r2SCAN predicts that Pd3Na4O8 in R-3m, No. 166 has a splitting of the top two valence bands of 0.18 eV.